{"formula": "amorphous In-Ga-Zn oxide (In:Ga:Zn = 1:3:6)", "case": "O atom (neighbours Ga at 1.76 Å (which has 3 O), In at 2.08 Å (5 O), Zn at 2.11 Å (4 O); 3.23 Å from the defect) at an O vacancy (charge +2; the missing O was bonded to 2 Ga and 2 Zn; nearest metals Zn at 2.4 Å, Ga at 2.4 Å, Zn at 2.5 Å, Ga at 3.0 Å and Zn at 3.1 Å)", "xc": "LAK on r²SCAN geometries", "remark": "such values missed their lab check; a learned potential made the glass", "nuclear quadrupole coupling constant C_Q of ¹⁷O [MHz]": 4.10, "asymmetry parameter η of the electric field gradient tensor": 0.72}
{"formula": "amorphous In2O3 (a-In2O3)", "case": "O atom (bonded to 3 In; 2.54 Å from the defect) at an O vacancy holding two H (charge +2; as one H on metal and a hydroxyl; the missing O was bonded to 4 In; nearest metals In at 2.1 Å, In at 2.5 Å, In at 2.8 Å, In at 2.9 Å and In at 3.5 Å)", "xc": "LAK on r²SCAN geometries", "remark": "such values missed their lab check; a learned potential made the glass", "nuclear quadrupole coupling constant C_Q of ¹⁷O [MHz]": 3.61}
{"formula": "low-density amorphous InGaZnO4 (4.75 g/cm³)", "case": "O atom (bonded to 2 Ga and 1 Zn; 2.08 Å from the defect) at an O vacancy holding two H (charge +2; as one H on metal and a hydroxyl; the missing O was bonded to 2 In, 1 Ga and 1 Zn; nearest metals Ga at 1.9 Å, In at 2.2 Å, In at 2.6 Å, Zn at 2.6 Å and Zn at 3.5 Å)", "xc": "HSE06 on r²SCAN geometries", "remark": "such values missed their lab check; a learned potential made the glass", "nuclear quadrupole coupling constant C_Q of ¹⁷O [MHz]": -4.38}
{"formula": "In-Ga-Zn oxide (amorphous, 1:2:1 metal atomic ratio)", "case": "O atom (bonded to 2 In, 1 Ga and 1 Zn; 3.75 Å from the defect) at interstitial H (charge -1; as a hydroxyl; nearest metals Zn at 2.5 Å, Zn at 2.5 Å, Zn at 2.5 Å, Ga at 3.2 Å and Ga at 3.2 Å)", "xc": "LAK on r²SCAN geometries", "remark": "such values missed their lab check; a learned potential made the glass; metals trap two of the electrons, and in HSE06 such forms are almost never as stable as charge +1; includes a lasting rearrangement of the glass", "nuclear quadrupole coupling constant C_Q of ¹⁷O [MHz]": 2.02}
{"formula": "amorphous In-Ga-Zn oxide (In:Ga:Zn = 4:1:1)", "case": "O atom (bonded to 3 In; 3.54 Å from the defect) at an O vacancy (charge +2; the missing O was bonded to 2 In and 1 Ga; nearest metals In at 2.1 Å, In at 2.2 Å, Ga at 2.2 Å, In at 3.2 Å and In at 3.9 Å)", "xc": "HSE06 on r²SCAN geometries", "remark": "such values missed their lab check; a learned potential made the glass", "nuclear quadrupole coupling constant C_Q of ¹⁷O [MHz]": 4.88}
{"formula": "In-Ga-Zn oxide (amorphous, 1:3:2 metal atomic ratio)", "case": "O atom (bonded to 1 In and 3 Zn; 2.70 Å from the defect) at an O vacancy (charge 0; the missing O was bonded to 1 Ga and 3 Zn; nearest metals Zn at 1.4 Å, Ga at 1.6 Å, Zn at 2.0 Å, Zn at 2.0 Å and Ga at 3.1 Å)", "xc": "DFT-r2SCAN", "remark": "such values missed their lab check; a learned potential made the glass; the sign means little, as η is near 1", "nuclear quadrupole coupling constant C_Q of ¹⁷O [MHz]": -2.34, "asymmetry parameter η of the electric field gradient tensor": 0.98}
{"formula": "In-Ga-Zn oxide (amorphous, 1:1:2 metal atomic ratio)", "case": "O atom (bonded to 2 In and 2 Zn; 3.18 Å from the defect) at interstitial H (charge -1; as H on metal; nearest metals Zn at 1.7 Å, Zn at 1.8 Å, Ga at 2.2 Å, Zn at 2.9 Å and Zn at 3.1 Å)", "xc": "LAK on r²SCAN geometries", "remark": "such values missed their lab check; a learned potential made the glass; usually not the lowest form at this charge; includes a lasting rearrangement of the glass", "nuclear quadrupole coupling constant C_Q of ¹⁷O [MHz]": 1.63}
{"formula": "non-crystalline In-Zn oxide of metal composition In:Zn = 2:1", "case": "O atom (bonded to 1 In and 3 Zn; 3.85 Å from the defect) at interstitial H (charge +1; as a hydroxyl; nearest metals Zn at 2.3 Å, In at 2.6 Å, In at 2.6 Å, Zn at 2.6 Å and In at 2.9 Å)", "xc": "LAK on r²SCAN geometries", "remark": "such values missed their lab check; a learned potential made the glass", "nuclear quadrupole coupling constant C_Q of ¹⁷O [MHz]": -2.60}